Simulation summary

r2SCAN with HSE06 band edges predicts that the interface between HfAl₃ and 6H-SiC(000-1) (remark: this method failed its lab check) has a Schottky barrier height for electrons of 2.19 eV and a Schottky barrier height for holes of 0.72 eV. r2SCAN+rVV10 with dielectric-dependent hybrid r2SCAN band edges predicts that GaAs(110) on top of CuInS₂(110) (remark: this method missed its lab check) has a conduction band offset of GaAs with respect to CuInS₂ of 0.59 eV. r2SCAN+rVV10 with HSE06 band edges predicts that a film of IrSi(010) on AlN(0001)A (remark: this method failed a lab check: a barrier's change between two metals on one substrate) has a Schottky barrier height for electrons of 2.62 eV and a Schottky barrier height for holes of 3.02 eV. r2SCAN+rVV10 with HSE06 band edges gives Fd-3m ZrW2(110) on Fd-3m Ca2Nb2O7(110) (remark: this method failed a lab check: a barrier's change between two metals on one substrate) a Schottky barrier height for electrons of 0.38 eV and a Schottky barrier height for holes of 2.54 eV. r2SCAN with HSE06 band edges gives Lu3Au on amorphous HfO2 (remark: a learned potential made the glass; doubtful) a Schottky barrier height for holes of 4.549 eV. r2SCAN+rVV10 gives Zr₃Te(100) grown on TiCoSb(100) (remark: this method failed a lab check: work of separation) an interface separation energy of 2.94 J/m^2. r2SCAN with HSE06 band edges predicts that LaZn on 3C-SiC(001) (remark: this method failed its lab check) has a Schottky barrier height for electrons of 0.38 eV and a Schottky barrier height for holes of 1.84 eV. r²SCAN predicts that the interface between RuAl and AlN(0001) has an interface energy E_int of 2.46 J/m^2. Measurements on Ir on Ge find a Schottky barrier for electrons of 0.42 eV (300 K, n-type). r2SCAN with HSE06 band edges predicts that the interface between Ir and Ge(110) has a Schottky barrier height for electrons of 0.52 eV and a Schottky barrier height for holes of 0.13 eV. r2SCAN with HSE06 band edges gives the interface between ScSi and Si(001), with interfacial B (remark: this method failed its lab check) a Schottky barrier height for electrons of 0.43 eV and a Schottky barrier height for holes of 0.69 eV. r²SCAN gives the interface between Ti₂Ga₃ and ZnTe(001) an interface energy E_int of 0.92 J/m^2. r2SCAN+rVV10 with HSE06 band edges predicts that KCl(110) on top of GeSe(001) has a valence band offset of KCl with respect to GeSe of -3.06 eV and a conduction band offset of KCl with respect to GeSe of 2.20 eV. r2SCAN+rVV10 predicts that Pnma SrHfO3(010) on Fm-3m Pd(100) (remark: an idealized interface; this method failed its lab check) has an ion-clamped inverse interfacial capacitance Ci⁻¹ of -2.2 m²/F and a ΔEOT in the optical (ion-clamped) limit of -0.8 Å. r2SCAN+rVV10 with HSE06 band edges gives monolayer MoS2 on Bi(01-12) (remark: this method failed a lab check: a barrier's change between two contacts, against spectra) a Schottky barrier height for electrons of 0.372 eV and a Schottky barrier height for holes of 1.705 eV. r2SCAN+rVV10 with HSE06 band edges predicts that Lu₂O₃(110) on top of Li₂Se(110) has a valence band offset of Lu₂O₃ with respect to Li₂Se of -1.77 eV and a conduction band offset of Lu₂O₃ with respect to Li₂Se of 0.27 eV. r2SCAN+rVV10 predicts that Ta(110) bonded to ZrSi₂(001) (remark: this method failed its lab check) has a work of interfacial separation per unit area of 3.71 J/m^2, a work of adhesion (capped at twice the metal surface energy) of 3.71 J/m^2 and a wetting angle of 73 deg. r2SCAN+rVV10 with HSE06 band edges gives the Pd(100)–1L PtSe₂ interface (remark: this method failed a lab check: a barrier's change between two contacts, against spectra) a Schottky barrier height for electrons of 1.111 eV and a Schottky barrier height for holes of 0.63 eV. r2SCAN+rVV10 gives Ba₂ZnBi₂(110) grown on tetragonal GeO₂(110) an interface separation energy of 1.12 J/m^2, a shortest film–substrate distance of 2.52 Å and an interfacial dipole of -3.67 eV. dielectric-dependent PBE0 gives an a-Si₀.₈Ga₀.₂O₁.₉ gate dielectric on InAs (remark: a learned potential made the glass; this method failed its lab check) a calculated insulator band gap of 8.219 eV. r2SCAN+rVV10 with dielectric-dependent hybrid r2SCAN band edges predicts that AlInAs₂(112) [zincblende (110)] on top of AlGaAs₂(100) [zincblende (110)], fit 3 (remark: not checked against measurements) has a valence band offset of AlInAs₂ with respect to AlGaAs₂ of 0.13 eV and a conduction band offset of AlInAs₂ with respect to AlGaAs₂ of -0.14 eV. r2SCAN+rVV10 predicts that Co₂Si(001) grown on Cs₂HgO₂(110) has a shortest film–substrate distance of 1.65 Å and an interfacial dipole of 3.10 eV. r2SCAN+rVV10 gives cubic GeTe(100) grown on CaNb₂O₄(100) an interface separation energy of 0.99 J/m^2 and a shortest film–substrate distance of 2.74 Å. HSE06 with r2SCAN's spin-orbit shift predicts that phosphorene on Mo0.75W0.25S2 has a calculated band gap Eg of Mo₀.₇₅W₀.₂₅S₂ of 2.064 eV and a calculated band gap Eg of phosphorene of 1.554 eV. r2SCAN+rVV10 predicts that P41212 TeO2(110) on Im-3m Fe(110) (remark: this method missed its lab check) has a high-frequency relative permittivity ε∞ of the film normal to the interface of 5.03.